First-principles data

## C12H14CuN4O5 (#5)
r2SCAN+rVV10 results
net magnetization: 0.00 μB/atom

## Fe3PdPt2 (#74)
DFT (r2SCAN) results
net magnetization: 1.78 μB/atom

## C10H26Cu3N4O20 (#2)
r2SCAN+U+rVV10 results
net magnetization: 0.02 μB/atom

## Br6CoMg2 (#162)
r2SCAN+U+rVV10 results
net magnetization: 0.00 μB/atom

## Mn3SiTa2 (#194)
DFT (r2SCAN) results
net magnetization: 0.00 μB/atom

## Pa3Rb4Se8U (#166)
r2SCAN+rVV10 results
net magnetization: 0.00 μB/atom

## AgBa4Sn (#15)
DFT (r2SCAN) results
net magnetization: 0.04 μB/atom

## Ga2MnSc6 (#189)
DFT (r2SCAN) results
net magnetization: 0.04 μB/atom